Computed values

| Compound | Symmetry | System | Method | Remark | Result |
|---|---|---|---|---|---|
| Cs2K3NaI6 | Cm | - | r2SCAN meta-GGA | - | hole effective mass (harmonic mean over directions) 1.326 mₑ; mixing energy relative to CsK<sub>2</sub>I<sub>3</sub> and CsNa<sub>2</sub>I<sub>3</sub> in the P-3m1 structure 5.634 meV/atom |
| Sb2Ga2O4SeS | I4mm | - | GAM | - | hole effective mass (harmonic mean over directions) 0.910 mₑ; ω<sub>max</sub>(Γ) of the simulation cell 546.5 cm⁻¹ |
| Na3GaH6 | Fm-3m | - | SG4 | - | hole effective mass (harmonic mean over directions) 0.774 mₑ; isotropic shear modulus μ (Hill approximation) 8.22 GPa; polycrystalline Young's modulus (Hill) 22.64 GPa; c<sub>11</sub> 44.29 GPa; c<sub>12</sub> 23.74 GPa; c<sub>44</sub> 7.08 GPa |
| MgCdZn<sub>2</sub>O<sub>4</sub> | I-4m2 | - | HSEsol | doubtful | hole effective mass (harmonic mean over directions) 0.640 mₑ |
| Sr<sub>2</sub>SnTe<sub>3</sub> | C2/c | - | SOGGA | - | hole effective mass (harmonic mean over directions) 0.588 mₑ |
| Cs4RhO4 | C2/m | - | DFT (PBEsol) | doubtful | hole effective mass (harmonic mean over directions) 2.388 mₑ |
| WTe2 | P-6m2 | - | HSE06 hybrid DFT | doubtful | hole effective mass (harmonic mean over directions) 0.531 mₑ |
| In<sub>3</sub>AlGa<sub>2</sub>P<sub>6</sub> | Cm | - | r2SCAN meta-GGA | - | hole effective mass (harmonic mean over directions) 0.241 mₑ; ω<sub>max</sub>(Γ) of the simulation cell 412.6 cm⁻¹; mixing energy relative to InGaP<sub>2</sub> and InAlP<sub>2</sub> in the Cm structure 0.244 meV/atom |
| Sn<sub>2</sub>SSe<sub>3</sub> | Pmn2<sub>1</sub> | - | MGGAC | - | hole effective mass (harmonic mean over directions) 0.560 mₑ |
| Pb<sub>2</sub>Cl<sub>5</sub>F | I4mm | - | HSE06 hybrid DFT | - | hole effective mass (harmonic mean over directions) 0.928 mₑ |
| Ca<sub>3</sub>PClIBr | Pmmm | - | PBEsol+D3(BJ) | - | hole effective mass (harmonic mean over directions) 0.317 mₑ; isotropic shear modulus μ (Hill approximation) 26.99 GPa; polycrystalline Young's modulus (Hill) 66.75 GPa; ω<sub>max</sub>(Γ) of the simulation cell 284.3 cm⁻¹; ν<sub>VRH</sub> 0.237; longitudinal sound velocity v<sub>l</sub> (polycrystalline) 4.828 km s⁻¹ |
| Na<sub>2</sub>ZrCl<sub>6</sub> | R-3 | - | r2SCAN+D3(BJ)-ATM | - | hole effective mass (harmonic mean over directions) 1.342 mₑ |
| Ga<sub>8</sub>AlInAs<sub>2</sub>P<sub>8</sub> | C2 | - | r2SCAN meta-GGA | - | hole effective mass (harmonic mean over directions) 0.225 mₑ; mixing energy relative to Ga<sub>4</sub>AlAsP<sub>4</sub> and Ga<sub>4</sub>InAsP<sub>4</sub> in the Imm2 structure -0.667 meV/atom |
| Be<sub>3</sub>SeS<sub>2</sub> | C2/m | - | r2SCAN+D3(BJ) | - | hole effective mass (harmonic mean over directions) 0.799 mₑ; isotropic shear modulus μ (Hill approximation) 23.23 GPa; polycrystalline Young's modulus (Hill) 58.60 GPa; mixing energy relative to BeSe and BeS in the P-3m1 structure 3.111 meV/atom; ν<sub>VRH</sub> 0.261 |
| HfSSe | C2/m | two-dimensional crystal, 5 layers | rVV10 | - | hole effective mass (harmonic mean over directions) 0.199 mₑ |
| SiAsS | P-1 | sheet, 2 layers | DFT-LDA | - | hole effective mass (harmonic mean over directions) 2.027 mₑ |
| MgZnGe2P4 | I-4 | - | SCAN+rVV10 | - | hole effective mass (harmonic mean over directions) 0.258 mₑ |
| ZrBrCl | R3m | - | BEEF-vdW | - | hole effective mass (harmonic mean over directions) 0.707 mₑ |
| Cd<sub>4</sub>ZnHgS<sub>4</sub>Se<sub>2</sub> | Cm | - | DFT-LDA | - | hole effective mass (harmonic mean over directions) 0.251 mₑ |
| MgBrAt | C2/m | two-dimensional crystal, 1 layer | rVV10 | doubtful | hole effective mass (harmonic mean over directions) 0.415 mₑ |
| Pb<sub>2</sub>Sn<sub>2</sub>Se<sub>3</sub>Te | Amm2 | - | r2SCAN+rVV10 | - | hole effective mass (harmonic mean over directions) 0.110 mₑ |
| AgAuAl<sub>2</sub>STe<sub>3</sub> | P1 | - | DFT (PBEsol) | - | hole effective mass (harmonic mean over directions) 0.199 mₑ |
| ZnGePAs | Cc | - | DFT (PBEsol) | - | hole effective mass (harmonic mean over directions) 0.131 mₑ; isotropic shear modulus μ (Hill approximation) 45.26 GPa; polycrystalline Young's modulus (Hill) 113.4 GPa; ν<sub>VRH</sub> 0.253; longitudinal sound velocity v<sub>l</sub> (polycrystalline) 5.332 km s⁻¹; transverse acoustic velocity v<sub>T</sub> in polycrystalline form 3.067 km s⁻¹ |
| Ga<sub>4</sub>Al<sub>2</sub>As<sub>3</sub>P<sub>3</sub> | C2 | - | DFT-LDA | - | hole effective mass (harmonic mean over directions) 0.196 mₑ; mixing energy relative to Ga<sub>2</sub>AlP<sub>3</sub> and Ga<sub>2</sub>AlAs<sub>3</sub> in the I-4m2 structure 3.674 meV/atom |
| MnCdAl<sub>4</sub>O<sub>8</sub> | F-43m | - | DFT (PBEsol) | doubtful | hole effective mass (harmonic mean over directions) 1.751 mₑ |
| Tl<sub>2</sub>O<sub>2</sub>ClBr | Pmm2 | two-dimensional crystal, 2 layers | MS1 | doubtful | hole effective mass (harmonic mean over directions) 2.001 mₑ |
| InGaS<sub>2</sub> | C2/m | - | BEEF-vdW | - | hole effective mass (harmonic mean over directions) 0.519 mₑ; isotropic shear modulus μ (Hill approximation) 12.05 GPa; polycrystalline Young's modulus (Hill) 30.82 GPa; ω<sub>max</sub>(Γ) of the simulation cell 325.6 cm⁻¹; mixing energy relative to GaS and InS in the R-3m structure 16.03 meV/atom; ν<sub>VRH</sub> 0.279 |
| Cd<sub>4</sub>TeSe<sub>2</sub>S | Cm | - | HSE06 hybrid DFT | - | hole effective mass (harmonic mean over directions) 0.335 mₑ; mixing energy relative to Cd<sub>2</sub>SeS and Cd<sub>2</sub>TeSe in the Pmc21 structure 14.43 meV/atom |
| SrRhO6At | P312 | - | SCAN | - | hole effective mass (harmonic mean over directions) 2.076 mₑ |
| MgAg<sub>2</sub>SiTe<sub>2</sub>S<sub>2</sub> | C2 | - | r2SCAN meta-GGA | doubtful | hole effective mass (harmonic mean over directions) 1.099 mₑ |
| TaPtAl | F-43m | - | r2SCAN meta-GGA | doubtful | hole effective mass (harmonic mean over directions) 0.254 mₑ |
| Sb<sub>2</sub>Si<sub>3</sub>S<sub>9</sub> | P6<sub>3</sub>/m | - | DFT (PBEsol) | - | hole effective mass (harmonic mean over directions) 3.099 mₑ |